First-principles data

AgBi₂S₃Cl [P2₁/m, monoclinic]; rSCAN (remark: doubtful); hole mass (harmonic mean over directions) 0.517 m_e
HfFe₆Ir [P4/mmm, tetragonal]; SevenNet-0 (machine-learned potential) (remark: doubtful: it relaxed to a cell whose proportions differ from the given one's by over 8%); bulk modulus 199 GPa
double perovskite Ca₂LaTaO₆; WC; calculated band gap 3.78 eV
Ru₅Ga₃ [Cmmm, orthorhombic]; MACE-MPA-0 (machine-learned potential); shear modulus (Hill average) 77.41 GPa; Young's modulus (Hill average) 209.8 GPa; Poisson's ratio (Hill average) 0.355; longitudinal speed of sound in a polycrystal 5.725 km/s; transverse speed of sound in a polycrystal 2.713 km/s; elastic Debye temperature 376.2 K
Mo3Nb7 [C2/m]; DFT (PBEsol); bulk modulus 210 GPa
yttrium tantalate [Cmc2₁, orthorhombic], +1.5% uniaxial strain along [001]; PET-MAD-S 1.6+D3(BJ) (machine-learned potential); energy relative to the unstrained cell 1.621 meV/atom; uniaxial stress, positive in tension 2.794 GPa
Pb₃Cl₄Br₂ [P3̄m1, trigonal]; GLLB-SC; electron effective mass 0.51 m_e
Pd2TeSeS2 [P1]; PBEsol+DMFT; largest lasting moment of a d shell in the paramagnet 0.016 μB; largest instantaneous moment of a d shell 0.821 μB